Simulation summary

Compound & Symmetry & Theory & Result \\
\hline
NbKFr2Te4 & I-42m & r2SCAN+rVV10 & ∂Eg/∂p -56.5 meV/GPa; calculated slope of Eg versus the natural logarithm of volume 0.75 eV; calculated V(∂Eg^dir/∂V) 0.75 eV; B 13.3 GPa \\
NH4La(C2O4)2 & P21/c & r2SCAN+SOC & magnitude of the valence-band spin splitting 0.00 meV; coefficient α of the SOC-induced valence-band spin splitting 0.00 eV Å; spin-splitting energy ΔE (CB) 0.00 meV; linear spin-splitting coefficient of the conduction band 0.00 eV Å \\
Zn3Sc4Si & R-3m & r²SCAN & unscreened Drude plasma energy 3.05 eV; lowest volume plasmon energy Ep 14.26 eV; opaque-surface solar absorptance α_sol 48 %; daylight transmittance of a 10 nm film 24 %; hyperbolic window width 0.00 eV; interband ε2 averaged over 800–2500 nm 23 \\
MgSc2 & Cmcm & r²SCAN & plasma energy 2.72 eV; Fermi-surface rms average of vF 2.81 ×10⁵ m/s; product of electrical resistivity ρ and carrier mean free path λ 20.1 ×10⁻¹⁶ Ω m²; smallest intraband plasma frequency 1.80 eV; max. plasma freq. 3.18 eV; best-axis ρλ 14.3 ×10⁻¹⁶ Ω m² \\
PuMgK2Se4 & P2/m & r2SCAN+rVV10 & formation energy per atom -1.6 eV per atom \\
cubic antiperovskite Sr3SbN & - & r2SCAN+rVV10 & average atomic basin volume of strontium from Bader analysis 20.2 Å³; average atomic basin volume of antimony from Bader analysis 56.4 Å³; average atomic basin volume of nitrogen from Bader analysis 20.6 Å³ \\
C12H13ClO & Cc & r2SCAN+rVV10 & volume per atom 10 Å^3/atom \\
In2Au3Ag4 & C2/m & r²SCAN & shortest Ag–Ag distance 2.88 angstrom; NN Au–In separation 2.89 angstrom \\